First-principles data

Calculations on BaPuO2N [P4/mmm] with DFT (r2SCAN) yield a computed least direct gap of 0.67 eV and a computed band gap with spin-orbit coupling of 0.27 eV.

With DFT (r2SCAN), we obtain for Ni3S4 [C2/m] a mean Bader basin volume (Ni) of 9.5 Å³ and a mean Bader basin volume (S) of 18.6 Å³.

Calculations on RhInSn [F-43m] with DFT (r2SCAN) yield an absorption of a small sphere in water (400 to 700 nm) of 19 μm²/μm³ and an absorption of a small sphere in water (700 to 1350 nm) of 7.1 μm²/μm³.

With r2SCAN+rVV10, we obtain for bismuthyl nitrate [Aem2] a field gradient Vzz (Bi) of 29.1 ×10²¹ V/m², a field gradient's asymmetry (Bi) of 0.93, a quadrupole coupling size (Bi) of 297 MHz, a highest NQR line (Bi) of 45.9 MHz, a field gradient Vzz (N) of 1.13 ×10²¹ V/m² and a field gradient's asymmetry (N) of 0.20.

Calculations on AgBiAuSe3 [P21/m] with r2SCAN+rVV10 yield a nearest neighbours (Au–Se) of 2.50 Å, a nearest neighbours (Ag–Se) of 2.62 Å and a nearest neighbours (Bi–Se) of 2.76 Å.

Calculations on LuNi2Si2 [I4/mmm] with DFT (r2SCAN) yield an electrons per atom (filled shells, Si 3p) of 3.1 and a band centre from the Fermi level (filled shells, Si 3p) of -3.91 eV.

Calculations on CoTi(PO4)2 [P-1] with r2SCAN+U yield an elastic constant (C44) of 50.3 GPa, an elastic constant (C55) of 45.6 GPa, an elastic constant (C66) of 33.1 GPa, an elastic constant (C14) of 0.4 GPa, an elastic constant (C15) of 0.9 GPa and an elastic constant (C16) of 1.1 GPa.

Calculations on Tl2Np2O7 [C2/m] with r2SCAN shifted to the HSE06 gap yield a refractive index at long wavelengths of 2.15, an electronic permittivity of 4.61, a refractive index at 589 nm of 2.23, a birefringence at long wavelengths of 0.208, a birefringence at 589 nm of 0.243 and an onset of direct absorption at 1 per μm of 3.07 eV.

Calculations on PdZnIn [I4/mmm] with DFT (r2SCAN) yield an interband ε2 (0.5 eV) of 57, an interband ε2 (0.75 eV) of 32, an interband ε2 (1 eV) of 27, an interband ε2 (1.25 eV) of 22, an interband ε2 (1.5 eV) of 15 and an interband ε2 (2 eV) of 7.1.

With r2SCAN+U, we obtain for Cu2SnF8 [C2/m] a mean Bader basin volume (Cu) of 9.1 Å³, a mean Bader basin volume (Sn) of 9.2 Å³ and a mean Bader basin volume (F) of 13.6 Å³.

With DFT (r2SCAN), we obtain for YAu2Zn3 [C2/m] a width of hyperbolic range of 0.00 eV and a mean interband ε2 from 800 to 2500 nm of 50.

With DFT (r2SCAN), we obtain for Tl2SrPu3O12 [C2/m] a volume of 16.8 Å³/atom.